According to hybrid DFT (HSE06), GaAlSn (space group F-43m) has a calculated band-gap energy of 0.00 eV.
At the DFT (r2SCAN) level, Hf3Rh4Al (space group P4/mmm) shows an absorption cross section per particle volume (C<sub>abs</sub>/V) for a small sphere immersed in water, 400 to 700 nm of 14 μm²/μm³ and an absorption cross section per particle volume (C<sub>abs</sub>/V) for a small sphere immersed in water, 700 to 1350 nm of 7.5 μm²/μm³.
According to r2SCAN shifted to the HSE06 gap, Cu2(AsO4)Cl (space group P21/m) has an index of refraction along b at a wavelength of 589 nm of 1.96, an index of refraction at 26° to the a-axis for a wavelength of 589 nm of 1.98 and a refractive index at 29° from [001] at a wavelength of 589 nm of 2.09.
According to DFT (r2SCAN), Sc<sub>6</sub>CSe<sub>3</sub> (space group P2<sub>1</sub>/c, No. 14) has an EFG tensor eigenvalue V<sub>zz</sub> for C of -0.59 ×10²¹ V/m² and an asymmetry parameter of the electric field gradient at C of 0.75.
According to r2SCAN+rVV10, NaCeSe<sub>2</sub> (space group R-3m, No. 166) has an average Bader volume of Na of 9.8 Å3, an average Bader volume of Ce of 21.2 Å3 and an average Bader volume of Se of 39.3 Å3.
As measured, UPd2Sn (Pnma) has a band gap of 0 eV (YPd2Si type, a metal, no gap). According to DFT (r2SCAN), UPd2Sn (space group Pnma, #62) has a calculated band-gap energy of 0.00 eV.
According to r2SCAN+rVV10, Ca<sub>3</sub>Sb<sub>2</sub>F (space group Pnma, No. 62) has a shortest Ca–F bond length of 2.32 Å and a shortest Ca–Sb bond length of 3.10 Å.
According to r2SCAN+rVV10, RbLaUS<sub>4</sub> (space group Imma, No. 74) has an energy separation to the next valence band of the same spin of 0.12 eV.